Simulation summary

## gaseous Co(tBu-dad), name: (1,4-di-tert-butyl-1,4-diazabutadiene)cobalt
ωB97X-D3(BJ) results
remark: a ground state's spin is unsure
zero-point vibrational energy: 7.866 eV

## a-InGaO (In:Ga = 2:1), O atom (bonded to 1 In and 2 Ga; 2.25 Å from the defect) at interstitial H (charge +1; as a hydroxyl; nearest metals Ga at 2.4 Å, In at 2.7 Å, Ga at 2.8 Å, Ga at 3.0 Å and In at 3.2 Å)
r²SCAN results
remark: such values missed their lab check; a learned potential made the glass
¹⁷O NMR quadrupolar coupling parameter C_Q: 6.18 MHz
asymmetry parameter η of the electric field gradient tensor: 0.20

## pristine Ru(0001), Cl atom (in Cl2Si; bonded to Si) of reacted SiHCl3 (split into Cl2Si (on Ru), H (on Ru) and Cl (on Ru)), surface coverage 0.99 nm⁻²
PBEsol ΔSCF on r2SCAN+rVV10 geometries results
remark: its lab check passed, but had no case like this; other products may be lower
Cl 2p3/2 core-level binding energy (CLBE, Fermi-level reference, aligned to one measured peak): 198.84 eV

## clean m-HfO₂(1̄11) surface with an adsorbed In_2 cluster, lowest-energy structure found, unreacted with the surface
GGA-PBEsol results
remark: the same calculation in r2SCAN+rVV10 missed its lab check
average adatom–adatom binding energy per atom of the cluster, isolated-adatom reference (positive = attractive): 0.32 eV
energy required to detach a single atom from the cluster onto the bare surface as an isolated adatom: 0.63 eV
mean adsorption energy per atom relative to free atoms (positive = exothermic): 1.73 eV

## C (Fd3̄m, No. 227), substitutional Cr, neutral defect with 2 unpaired electrons, concentration 1 × 10²⁰ cm⁻³
HSE06 (partly with r2SCAN force constants) + T-matrix and Boltzmann transport results
remark: the same calculation in r2SCAN missed its lab check; leaves out scattering by the defect's spin or reorientation; from a small supercell, whose images affect the defect strongly
κ_L reduction at 300 K: 76 %
extra thermal resistivity at T = 300 K: 1.2 m K/kW

## Ni₅Al₃ (Cmmm, No. 65), with b the longer of the a and b axes
r²SCAN results
lattice constant a: 6.5772 Å
b lattice parameter: 7.4016 Å
cell parameter along the c axis: 3.7279 Å

## bare Mo(110) surface, reaction Ru(EtCp)2 → C14H17Ru* + H* (by C-H scission; Ru(EtCp)2 = bis(ethylcyclopentadienyl)ruthenium) at a full inhibitor layer of acetic acid (bound by AcOH → C2H3O* + O* + ½ H2; 3.9 per nm²), less one molecule per cell,, 10 Pa gas pressure, 1.54 nm² cell
transition-state theory on r2SCAN+rVV10 results
remark: not checked against measurements; assumes that the H is carried off; with estimated vibrations
log10 of the net rate per site in s⁻¹ at 150 °C, ignoring competing reactions: 3.6
log10 of the net rate per site in s⁻¹ at 250 °C, ignoring competing reactions: 2.7
log10 of the net rate per site in s⁻¹ at 350 °C, ignoring competing reactions: 2.1

## a-MoO₃ with 4.1 OH/nm² (Mo native oxide model), MoCl5 adsorbed on a full inhibitor layer of ethanol (bound by EtOH + OH* → C2H5O* + H2O; 3.4 per nm²), 10 Pa gas pressure, 1.46 nm² cell
transition-state theory on r2SCAN+rVV10 results
remark: not checked against measurements; one patch of a glass that a learned potential made; with estimated vibrations
base-10 logarithm of the equilibrium fractional coverage of the intact adsorbate at 400 °C, without reactions: -2.2